Simulation summary

When KSnH in Ama2 is calculated with r2SCAN, the mean electron effective mass is 0.47 electron masses.

When Ga₂SiTe in I-42d is calculated with r2SCAN (remark: doubtful), the mean electron effective mass is 0.17 electron masses.

We ran r2SCAN+SOC on half-Heusler TiIrAs in F-43m (remark: doubtful) and found that its mean electron effective mass is 0.24 electron masses.

When InGaSTe in R3m is calculated with r2SCAN+D3(BJ)-ATM+SOC, the mean electron effective mass is 0.16 electron masses.

When K₂HfH₄F₂ in Amm2 is calculated with TASK, the mean electron effective mass is 1.85 electron masses.

We ran r2SCAN on Hg₃Zn₂Te₅ in I-4m2 (remark: doubtful: the gap is so narrow that the bands may be inverted) and found that its mean electron effective mass is 0.03 electron masses.

We ran PBEsol on KAg₃ZrSeS₃ in R3m and found that its mean electron effective mass is 0.29 electron masses.

When an isolated sheet of CuTeSeCl in P2₁/c (1-layer slab) is calculated with rVV10, the mean electron effective mass is 1.39 electron masses.

When YGaCu₂O₄ in Imm2 is calculated with r2SCAN, the mean electron effective mass is 0.64 electron masses.

When Sn₂TeS₆ in P-31m is calculated with LDA, the mean electron effective mass is 0.69 electron masses.

When Ba2V2O7 in C2/m is calculated with r2SCAN+rVV10 (remark: doubtful), the mean electron effective mass is 2.42 electron masses.

When Bi2S2Se in R-3m is calculated with r2SCAN+D3(BJ), the mean electron effective mass is 0.20 electron masses.

We ran PBEsol on NaAlPo2 in I4/mcm and found that its mean electron effective mass is 0.23 electron masses.

We ran r2SCAN on Al₂In₂AsSb₃ in C2 and found that its mean electron effective mass is 0.07 electron masses.

We ran HSEsol on PbCl₃ in Fm-3m and found that its mean electron effective mass is 0.23 electron masses.

When an isolated sheet of FeC₆Sn₂N₆ in P-3 (1-layer slab) is calculated with r2SCAN+D3(BJ) (remark: doubtful: the result may have an error that comes from the set-up or the analysis), the mean electron effective mass is 3.52 electron masses.